Within r2SCAN, the (001) Cu7GaAl4 surface [P-1, No. 2] (6.3 Å film) (remark: doubtful) is found to have a near-Fermi-level density of states (DOS, window half-width ≈ 0.2 eV) of 0.341 states/eV per atom.